[PBEsol] CaRa2SeO6 (space group #225): static permittivity = 16.1
[PBEsol] TaYN2O (space group #26): static permittivity = 25.7
[PBEsol] RbZn2BO3Cl2 (space group R32): static permittivity = 5.1
[PBEsol] Al3PAs2 (space group #44): static permittivity = 11.2
[PBEsol] Al4GaInP6 (space group #1): static permittivity = 11.4
[LDA] AsSeCl (space group P63mc) (remark: doubtful): static permittivity = 33.3
[r2SCAN+D3(BJ)] AlGaZn3N4 (space group #9): static permittivity = 7.6
[r2SCAN+D3(BJ)] V2Ca2O7 (space group #12): static permittivity = 8.9
[PBEsol] K2MgGeS4 (space group I-42m): static permittivity = 8.0
[r2SCAN+D3(BJ)-ATM] Al4GaNAs4 (space group #8) (remark: doubtful): static permittivity = 12.6
[PBEsol] ordered Mg0.5Cd0.5S0.75Se0.25 (space group #38): static permittivity = 8.2
[PBEsol] KScSeTe (space group R3m): static permittivity = 16.4